Computed values

Q: What does DFT-HSE06 give for the gallium-zinc pair (Ga_As–Zn_Ga) in GaAs (charge 0, spin 1/2, about Cs symmetry, nucleus: As with 4 Ga at 2.45 to 2.46 Å, 4.02 Å from the atom with the most spin, mean of 2 alike) (remark: probably depends on the cell's size; the sign means little, as η is near 1)?
A: The arsenic-75 quadrupolar coupling constant C_Q is 19.8 MHz and the asymmetry parameter of the electric-field-gradient (EFG) tensor is 0.94.

Q: What does DD-PBE0 on HSE06 geometries give for the arsenic-beryllium pair (As_C–Be_C) in cubic C (Fd-3m) (charge 0, spin 1/2, about C3v symmetry, nucleus: As with 3 C at 1.80 Å and 1 Be at 1.89 Å, part of the defect and with the most spin)?
A: The arsenic-75 quadrupolar coupling constant C_Q is -74.7 MHz and the Voronoi spin population of the atom is 0.222 electrons.